Calculated properties

* gas-phase dissociative electron attachment e⁻ + PH2(NEt2) → PH(NEt2)⁻ + H: B2GP-PLYP-D3(BJ)//ωB97X-D3(BJ) (remark: not checked against measurements) thermochemical threshold at 0 K 2.35 eV
* monoclinic InGaZnO4 (No. 10), O monovacancy adjacent to substitutional Sn on the Ga site, ordered cation arrangement, at the O site with 1 Ga and 3 In nearest neighbours, mean distance 2.15 Å, net magnetization 0 μB in charge state +3 and 1 μB in charge state +2, metastable structure in charge state +2: DD-r2SCAN (remark: one charge is never the lowest (negative U); the pair isn't bound at some charges; one vibration describes it poorly; from an extrapolated curve; such barriers missed their lab check, and real ones can be far lower) ΔEb for electron capture, q = +3 (classical, from potential energy curves along the configuration coordinate) 0.13 eV, Marcus electron-capture barrier, q = +3 0.04 eV, activation barrier for capture of a hole at charge +2, Marcus model 0.07 eV
* OH/H-terminated Si(100)-(2×1) (one of each per dimer, all OH on the same side of the dimer row), band of the antisymmetric deformation of CH3 bonded to Si (6 modes per cell) at the reacting site after the step O-H* + SiMe3(NMe2) → O-SiMe3* + HNMe2, A_cell = 1.2 nm²: DFT (PBEsol) (remark: not checked against measurements; the product may have lower forms; rough, from few k-points) IR intensity per cell summed over both in-plane directions 21 km/mol
* hexagonal Co (No. 194), cleavage fracture on a (0001) plane decorated with Y_Co substitutional defects, Y in the uncleaved crystal, Y areal density 4.78 nm⁻², i.e. 1 per 4 primitive 2D cells, uncharged cell, interlayer spacing 1.98 Å at the cut: DFT (PBEsol) q_Bader(Y) 1.17 e, nearest Y–Co separation 2.457 Å, Y magnetic moment 0.32 Bohr magnetons, out-of-plane expansion at the sheet 0.37 Å
* fluorinated rutile GeO2(110), with 5.6 terminal F and 5.6 bridging F per nm², band of the Ge-F stretch of F bonded to Ge (6 modes per cell), A_cell = 1.1 nm²: r2SCAN+rVV10 (remark: such values missed their lab check in r2SCAN+rVV10) harmonic wavenumber of the lowest mode in the band 709 cm-1, upper end of the band's harmonic frequency range 747 cm-1
* interstitial O2 in a-Ga2O3, mean of void-adjacent sites: hybrid DFT (HSE06) (remark: a learned potential made the glass; not checked against measurements, and a related check on crystals missed) (0/2−) CTL below the CBM 1.02 eV, (0/−) CTL below the CBM 0.89 eV, (−/2−) CTL below the CBM 1.15 eV
* cubic Cu (No. 225), substitutional In-Pt pair (both on Cu sites), 108-site supercell, pair separation 4.41 Å, lattice-site separation 4.37 Å, 2 common host neighbors: RPBE on rescaled r2SCAN geometries (remark: the same calculation in r2SCAN missed its lab check on indium's pairs in Cu and Ag) pair binding energy (positive when binding is favorable) 0.027 eV
* amorphous In-Ga-Zn-O (In:Ga:Zn = 3:1:2), O atom (bonded to 3 In and 1 Zn; 3.63 Å from the defect) at an O vacancy holding one H (charge +1; as H on metal; the missing O was bonded to 1 In and 3 Zn; nearest metals Zn at 2.0 Å, In at 2.1 Å, Zn at 2.4 Å, Zn at 2.5 Å and Zn at 3.4 Å): DFT (r2SCAN) (remark: such values missed their lab check; a learned potential made the glass) ¹⁷O C_Q 1.19 MHz, electric-field-gradient (EFG) asymmetry η 0.81